Calculated properties

DD-RSH-CAM gives interstitial Na in Ge4Se3S (P-1) (an ordered alloy) (remark: this charge state isn't settled) a dNN(Na–S) at q = -1 of 2.64 Å.